Calculated properties

NaLaPb2O6 [P4/mmm, no. 123] by MACE-MPA-0 (machine-learned potential) => shear modulus (Hill average) 49.92 GPa, Young's modulus (Hill average) 131.5 GPa, elastic constant C11 218.0 GPa, elastic constant C12 61.27 GPa, elastic constant C13 75.65 GPa, elastic constant C33 218.3 GPa
CsCuSe [P63/mmc, no. 194], constrained to the TlCuSe lattice by PET-OMAD-S (machine-learned potential) => shear modulus (Hill average) 39.18 GPa, Young's modulus (Hill average) 100.7 GPa, elastic constant C11 137.2 GPa, elastic constant C12 53.66 GPa, elastic constant C13 52.41 GPa, elastic constant C33 114.6 GPa
Cd3STe2 [Imm2, no. 44] by WC => shear modulus (Hill average) 14.05 GPa, Young's modulus (Hill average) 38.48 GPa, Poisson's ratio (Hill average) 0.370, longitudinal speed of sound in a polycrystal 3.487 km/s, transverse speed of sound in a polycrystal 1.585 km/s
CoNiPt2 [P-6m2, no. 187] by EAM (force field) => shear modulus (Hill average) 56.37 GPa, Young's modulus (Hill average) 156.3 GPa, elastic constant C11 318.0 GPa, elastic constant C12 213.2 GPa, elastic constant C13 178.3 GPa, elastic constant C33 303.8 GPa